Relaxed structures from a DFT study of Mg on Si's site next to interstitial H in Si3N4 (P63/m)

They can include metastable forms and reference structures, such as a clean host or a free molecule. Learned potentials proposed many of the starting structures, and made any amorphous part.

A periodic cell (HMgN96Si71, charge -3), relaxed in DD-r2SCAN (24.8% exact exchange):
169
Lattice="0 -13.1054 0 11.3496 -6.5527 0 -3.7832 6.5527 11.5686" pbc="T T T"
Si 1.5 -8.006 0.531
N 8.548 -15.292 0.735
Si 5.367 -14.632 0.733
N 5.212 -12.915 0.736
N 1.366 -11.173 0.714
Si -0.218 -10.452 0.715
Si 7.366 -10.429 0.737
N 4.85 -8.777 0.727
N 7.569 -8.724 0.714
Si 9.152 -8.065 0.73
Si 6.189 -7.711 0.711
N 8.95 -6.357 0.73
N 5.134 -4.609 0.719
Si 3.565 -3.892 0.723
N 1.009 -2.147 0.737
Si 2.418 -1.157 0.741
Si 9.941 -14.245 0.756
N 8.956 -11.045 0.767
N -0.055 -8.773 0.82
N 1.49 -6.272 0.759
N 3.784 -2.189 0.755
Si 3.944 -9.196 2.137
N 2.382 -8.493 2.099
N 6.145 -6.761 2.144
N 10.335 -17.53 2.172
Si 7.771 -15.779 2.173
N 6.19 -15.08 2.187
N 2.388 -13.309 2.181
N 9.908 -13.307 2.231
Si 5.156 -11.947 2.167
Si 2.195 -11.589 2.161
Si 9.765 -11.593 2.183
N 3.776 -10.921 2.157
N 6.559 -10.947 2.177
N 9.983 -8.498 2.183
Si 1.396 -5.379 2.183
Si 8.932 -5.415 2.172
Si 5.973 -5.046 2.163
N 0.002 -4.362 2.191
N 7.556 -4.382 2.186
N 2.77 -4.338 2.19
Si 0.203 -2.658 2.177
N 8.575 -15.286 3.628
Si 5.369 -14.608 3.623
Si 9.967 -14.257 3.637
N 5.186 -12.893 3.613
N 1.361 -11.146 3.608
N 8.938 -11.128 3.637
Si -0.217 -10.438 3.601
Si 7.356 -10.444 3.625
N -0.007 -8.734 3.63
N 4.776 -8.728 3.586
N 7.554 -8.738 3.592
Si 1.584 -8.062 3.553
Si 9.139 -8.068 3.633
Si 6.167 -7.711 3.584
N 8.954 -6.355 3.62
N 1.409 -6.338 3.618
N 5.149 -4.581 3.605
Si 3.581 -3.873 3.624
N 1.009 -2.159 3.623
N 3.785 -2.167 3.641
Si 2.404 -1.144 3.625
N 3.778 -10.922 5.039
Si 3.987 -9.208 5.047
N 2.407 -8.513 5.024
N 6.131 -6.759 4.996
N -1.019 2.171 5.048
Si 5.156 -11.95 5.062
Si 2.196 -11.588 5.053
N 6.557 -10.947 5.069
N -1.405 -6.751 5.077
Si 1.377 -5.401 5.06
Si 8.939 -5.407 5.061
Si -1.586 -5.034 5.078
Si 5.976 -5.046 5.056
N 0 -4.368 5.066
N 2.768 -4.376 5.062
N 7.563 -4.372 5.062
Si 0.199 -2.658 5.07
Si 7.772 -2.668 5.07
N -1.373 -1.956 5.075
N 6.202 -1.949 5.065
N 2.368 -0.2 5.065
N 8.579 -15.25 6.506
N 5.162 -12.91 6.493
N 1.357 -11.156 6.495
N 8.941 -11.145 6.526
Si -0.21 -10.437 6.491
Si 7.357 -10.429 6.53
N 0.002 -8.736 6.476
N 4.791 -8.734 6.487
N 7.565 -8.729 6.455
Si 1.584 -8.067 6.477
Si -1.364 -7.704 6.507
Si 6.183 -7.675 6.481
N 1.414 -6.346 6.501
N 8.993 -6.333 6.497
N 5.165 -4.498 6.473
Si 3.578 -3.876 6.505
N 1.02 -2.182 6.503
N 3.772 -2.169 6.514
Si 5.361 -1.511 6.509
Si 2.394 -1.149 6.508
Si 9.153 -8.058 6.558
N 6.199 -6.642 7.753
Si 5.145 -11.965 7.945
N 3.764 -10.955 7.904
N 6.561 -11.013 7.941
N 2.384 -8.545 7.914
N -1.353 -6.775 7.947
Si 6.005 -5.023 7.917
N 7.587 -4.319 7.946
Si -2.405 1.172 7.938
Si 2.191 1.501 7.944
N -1.01 2.206 7.932
Si 3.984 -9.23 7.959
Si 1.392 -5.405 7.953
Si -1.566 -5.061 7.963
N 0.014 -4.375 7.953
N 2.794 -4.399 7.952
Si 0.191 -2.65 7.962
Si 7.784 -2.634 7.96
N -1.329 -1.903 7.98
N 6.206 -1.931 7.954
N 2.357 -0.218 7.954
N 7.721 -8.919 9.264
Si 7.399 -10.496 9.386
N 4.668 -8.811 9.395
N 0.012 -8.74 9.393
Si 1.605 -8.089 9.386
Si -1.35 -7.7 9.406
Mg 6.242 -7.672 9.401
N 1.446 -6.368 9.39
N -2.403 -4.746 9.411
N 5.188 -4.573 9.4
Si 3.611 -3.908 9.4
N 1.074 -2.233 9.388
N 3.799 -2.192 9.4
Si 5.371 -1.505 9.404
Si 2.416 -1.172 9.392
N 5.152 0.2 9.398
N -2.312 0.265 9.362
N 1.36 1.947 9.393
Si -0.213 2.663 9.391
N -2.767 4.431 9.404
Si -2.241 -1.497 9.539
Si 5.149 -11.96 10.848
N 6.564 -10.996 10.844
Si 3.976 -9.233 10.827
Si 1.419 -5.441 10.845
N 0.043 -4.431 10.846
N 7.578 -4.327 10.846
Si 0.284 -2.73 10.841
Si 7.785 -2.641 10.848
H -3.076 -1.009 10.834
N 2.358 -0.224 10.832
Si -2.418 1.156 10.839
Si 2.189 1.494 10.842
N -1.019 2.202 10.841
N 3.761 -10.958 10.885
N 2.378 -8.547 10.862
N -1.352 -6.786 10.868
Si -1.558 -5.072 10.851
Si 5.996 -5.03 10.889
N 2.802 -4.406 10.852
N -1.23 -2.036 10.851
N 6.211 -1.93 10.851
N 6.157 -6.653 11.054

A periodic cell (HMgN96Si71, net moment 1 μB), relaxed in r2SCAN:
169
Lattice="0 -13.173 0 11.4081 -6.5865 0 -3.8027 6.5865 11.6245" pbc="T T T"
N 8.617 -15.363 0.745
Si 5.376 -14.695 0.75
Si 9.996 -14.279 0.747
N 5.218 -12.97 0.738
N 1.379 -11.208 0.715
Si -0.206 -10.497 0.712
Si 7.39 -10.473 0.743
N -0.004 -8.769 0.654
N 4.836 -8.779 0.727
N 7.594 -8.759 0.729
Si 1.601 -8.088 0.714
Si 9.192 -8.104 0.732
Si 6.216 -7.732 0.718
N 1.416 -6.372 0.728
N 9.01 -6.376 0.728
N 5.174 -4.618 0.718
Si 3.584 -3.925 0.723
N 1.011 -2.164 0.735
N 3.795 -2.211 0.747
Si 2.424 -1.17 0.744
N 8.984 -11.104 0.77
N 10.39 -17.575 2.166
Si 7.81 -15.848 2.199
N 6.225 -15.143 2.194
N 2.393 -13.378 2.185
N 9.976 -13.375 2.232
Si 5.184 -12.013 2.186
Si 2.207 -11.656 2.178
Si 9.806 -11.647 2.192
N 3.796 -10.981 2.174
N 6.578 -10.985 2.193
Si 4.007 -9.267 2.169
N 2.42 -8.558 2.167
N 10.03 -8.544 2.186
N 6.183 -6.787 2.162
Si 1.375 -5.427 2.18
Si 8.984 -5.425 2.177
Si 6.007 -5.064 2.175
N -0.005 -4.39 2.187
N 2.779 -4.41 2.178
N 7.6 -4.391 2.181
Si 0.201 -2.674 2.181
Si 5.39 -14.687 3.644
N 5.213 -12.96 3.64
N 1.369 -11.199 3.626
Si -0.215 -10.496 3.625
Si 7.394 -10.494 3.645
N -0.007 -8.779 3.607
N 4.814 -8.769 3.615
Si 1.586 -8.102 3.619
Si 9.193 -8.098 3.635
Si 6.209 -7.739 3.608
N 1.409 -6.379 3.631
N 9.015 -6.374 3.628
N 5.172 -4.604 3.619
Si 3.589 -3.906 3.628
N 1.012 -2.174 3.632
N 3.797 -2.188 3.641
Si 2.414 -1.154 3.637
N 8.62 -15.359 3.651
Si 10.013 -14.328 3.654
N 8.975 -11.196 3.654
N 7.599 -8.775 3.65
N 6.172 -6.789 5.033
Si 5.183 -12.01 5.091
Si 2.205 -11.65 5.079
N 3.796 -10.977 5.079
N 6.586 -10.984 5.104
Si 4.006 -9.261 5.067
N 2.418 -8.562 5.07
N -1.408 -6.794 5.103
Si 1.381 -5.428 5.082
Si 8.98 -5.427 5.081
Si -1.595 -5.07 5.095
Si 6.001 -5.06 5.078
N -0.005 -4.393 5.09
N 2.775 -4.4 5.079
N 7.599 -4.392 5.087
Si 0.207 -2.678 5.082
Si 7.806 -2.677 5.099
N -1.381 -1.969 5.089
N 6.23 -1.956 5.092
N 2.381 -0.199 5.083
N -1.022 2.175 5.076
N 8.618 -15.341 6.544
N 5.206 -12.962 6.54
N 1.372 -11.206 6.535
Si -0.219 -10.513 6.535
N -0.008 -8.799 6.516
N 4.813 -8.775 6.521
Si 1.572 -8.109 6.516
Si 9.208 -8.088 6.543
Si -1.38 -7.758 6.538
Si 6.194 -7.693 6.517
N 1.416 -6.385 6.531
N 9.023 -6.372 6.532
N 5.181 -4.517 6.5
Si 3.586 -3.886 6.527
N 1.034 -2.19 6.526
N 3.792 -2.171 6.542
Si 5.39 -1.517 6.543
Si 2.415 -1.144 6.533
N 8.985 -11.207 6.559
Si 7.401 -10.497 6.557
N 7.602 -8.768 6.608
N 6.177 -6.67 7.806
Si 3.96 -9.28 7.939
Si 5.179 -12.026 7.993
N 3.799 -10.985 7.993
N 6.589 -11.01 8.005
N 2.389 -8.57 7.969
N -1.365 -6.821 7.986
Si 1.406 -5.443 7.989
Si -1.559 -5.109 7.986
Si 6.006 -5.028 7.954
N 0.018 -4.408 7.992
N 2.795 -4.409 7.988
N 7.608 -4.353 7.999
Si 0.247 -2.697 7.98
Si 7.814 -2.651 8.001
N -1.311 -1.943 7.971
N 6.23 -1.947 7.996
N 2.379 -0.205 7.99
Si -2.455 1.163 7.986
Si 2.199 1.514 7.989
N -1.026 2.159 7.99
Si 7.461 -10.63 9.446
N 7.825 -8.958 9.442
N -0.01 -8.801 9.445
N 4.631 -8.675 9.445
Si 1.571 -8.128 9.445
H 4.302 -7.701 9.445
Mg 6.417 -7.634 9.445
N 1.442 -6.396 9.446
N -2.398 -4.768 9.449
N 5.191 -4.588 9.447
Si 3.608 -3.911 9.447
N 1.039 -2.199 9.44
N 3.803 -2.191 9.446
Si -2.094 -1.513 9.441
Si 5.392 -1.519 9.449
Si 2.424 -1.158 9.439
N -2.435 0.189 9.443
N 5.2 0.207 9.446
N 1.371 1.972 9.44
Si -0.223 2.658 9.442
Si -1.375 -7.747 9.452
N -2.791 4.446 9.451
Si 5.179 -12.026 10.899
N 3.8 -10.986 10.893
N 6.59 -11.011 10.888
N 2.39 -8.569 10.92
N -1.365 -6.82 10.919
Si 1.406 -5.443 10.903
Si -1.56 -5.109 10.911
Si 6.006 -5.028 10.94
N 0.018 -4.408 10.897
N 2.795 -4.409 10.906
N 7.609 -4.352 10.897
Si 0.246 -2.697 10.899
Si 7.815 -2.65 10.901
N -1.313 -1.944 10.911
N 6.23 -1.948 10.903
N 2.379 -0.205 10.887
Si -2.455 1.163 10.899
Si 2.199 1.514 10.891
N -1.026 2.16 10.893
Si 3.961 -9.28 10.952
N 6.176 -6.67 11.083

A periodic cell (HMgN96Si71, charge -3), relaxed in r2SCAN:
169
Lattice="0 -13.173 0 11.4081 -6.5865 0 -3.8027 6.5865 11.6245" pbc="T T T"
Si 1.508 -8.047 0.534
N 8.591 -15.37 0.738
Si 5.394 -14.707 0.737
N 5.24 -12.982 0.74
N 1.373 -11.23 0.718
Si -0.22 -10.506 0.718
Si 7.404 -10.484 0.741
N 4.875 -8.822 0.731
N 7.608 -8.769 0.718
Si 9.199 -8.106 0.734
Si 6.22 -7.751 0.714
N 8.997 -6.39 0.734
N 5.159 -4.633 0.722
Si 3.584 -3.912 0.727
N 1.014 -2.157 0.741
Si 2.431 -1.163 0.745
Si 9.991 -14.318 0.76
N 9.002 -11.103 0.771
N -0.056 -8.818 0.825
N 1.498 -6.304 0.762
N 3.804 -2.2 0.759
Si 3.965 -9.243 2.148
N 2.395 -8.536 2.11
N 10.388 -17.622 2.182
Si 7.811 -15.86 2.183
N 6.222 -15.157 2.197
N 2.4 -13.377 2.192
N 9.959 -13.375 2.242
Si 5.183 -12.009 2.178
Si 9.816 -11.653 2.194
Si 2.206 -11.649 2.171
N 3.795 -10.977 2.168
N 6.593 -11.004 2.188
N 10.035 -8.541 2.194
N 6.176 -6.795 2.155
Si 1.403 -5.407 2.193
Si 8.978 -5.444 2.183
Si 6.003 -5.072 2.173
N 0.002 -4.384 2.202
N 2.784 -4.361 2.2
N 7.595 -4.405 2.197
Si 0.204 -2.672 2.187
N 8.62 -15.364 3.645
Si 5.397 -14.683 3.641
N 5.213 -12.96 3.631
N 1.367 -11.204 3.626
Si -0.219 -10.492 3.619
Si 7.394 -10.498 3.643
N -0.006 -8.778 3.647
N 4.801 -8.772 3.604
N 7.592 -8.783 3.609
Si 1.593 -8.104 3.571
Si 6.199 -7.75 3.601
N 1.417 -6.372 3.635
N 9.001 -6.388 3.638
N 5.175 -4.604 3.622
Si 3.599 -3.893 3.641
N 1.015 -2.169 3.64
Si 2.416 -1.15 3.642
Si 10.018 -14.33 3.655
N 8.983 -11.185 3.655
Si 9.186 -8.11 3.65
N 3.805 -2.178 3.659
N 2.42 -8.557 5.049
N 6.162 -6.793 5.02
Si 5.182 -12.011 5.087
Si 2.208 -11.648 5.077
N 3.797 -10.978 5.063
N 6.591 -11.004 5.094
Si 4.008 -9.255 5.072
N -1.412 -6.785 5.102
Si 1.384 -5.429 5.084
Si 8.985 -5.435 5.086
Si -1.595 -5.06 5.103
Si 6.006 -5.072 5.08
N 0 -4.39 5.091
N 2.782 -4.4 5.086
N 7.602 -4.395 5.087
Si 0.2 -2.671 5.094
Si 7.813 -2.681 5.094
N -1.379 -1.965 5.1
N 6.235 -1.959 5.09
N 2.38 -0.2 5.089
N -1.025 2.182 5.072
N 8.623 -15.328 6.538
N 5.189 -12.977 6.524
N 1.363 -11.213 6.527
Si -0.211 -10.491 6.522
N 0.002 -8.781 6.507
N 4.816 -8.778 6.52
N 7.603 -8.773 6.486
Si 1.592 -8.109 6.508
Si -1.371 -7.744 6.539
Si 6.215 -7.714 6.512
N 1.422 -6.379 6.532
N 9.039 -6.367 6.528
N 5.192 -4.522 6.504
Si 3.596 -3.896 6.536
N 1.026 -2.192 6.534
N 3.792 -2.18 6.546
Si 5.389 -1.519 6.54
Si 2.406 -1.155 6.54
N 8.987 -11.202 6.558
Si 7.394 -10.483 6.562
Si 9.2 -8.099 6.589
N 6.231 -6.677 7.791
N 3.783 -11.011 7.942
Si 5.171 -12.027 7.983
N 6.595 -11.07 7.98
Si 4.004 -9.277 7.998
N 2.397 -8.589 7.952
N -1.36 -6.809 7.986
Si 1.4 -5.433 7.991
Si -1.573 -5.087 8.002
Si 6.036 -5.05 7.955
N 0.014 -4.397 7.992
N 2.809 -4.423 7.99
N 7.625 -4.342 7.984
Si 0.192 -2.663 8
Si 7.824 -2.647 7.998
N -1.336 -1.911 8.018
N 6.238 -1.941 7.993
N 2.368 -0.219 7.992
Si -2.417 1.178 7.976
Si 2.202 1.508 7.982
N -1.016 2.217 7.97
N 7.76 -8.965 9.306
Si 7.438 -10.55 9.431
N 4.692 -8.854 9.441
N 0.011 -8.784 9.439
Si 1.613 -8.13 9.431
Mg 6.275 -7.712 9.446
N 1.455 -6.401 9.435
N 5.214 -4.599 9.446
Si 3.63 -3.929 9.446
N 1.08 -2.244 9.433
N 3.819 -2.204 9.445
Si 5.399 -1.513 9.449
Si 2.428 -1.178 9.437
N 5.178 0.201 9.443
N -2.325 0.266 9.407
N 1.366 1.957 9.438
Si -0.213 2.677 9.436
N -2.782 4.455 9.449
Si -1.357 -7.739 9.451
N -2.415 -4.771 9.456
Si -2.253 -1.505 9.586
Si 5.176 -12.021 10.9
N 6.598 -11.053 10.896
N 3.78 -11.014 10.937
Si 3.996 -9.28 10.878
N 2.39 -8.59 10.914
N -1.36 -6.821 10.921
Si 1.427 -5.469 10.897
Si -1.566 -5.098 10.903
Si 6.027 -5.057 10.942
N 0.044 -4.454 10.898
N 2.817 -4.43 10.904
N 7.616 -4.348 10.899
Si 0.286 -2.745 10.894
Si 7.824 -2.654 10.9
N -1.235 -2.046 10.903
N 6.243 -1.94 10.903
H -3.092 -1.018 10.886
N 2.369 -0.225 10.884
Si -2.431 1.164 10.891
Si 2.2 1.501 10.894
N -1.025 2.213 10.893
N 6.189 -6.688 11.106
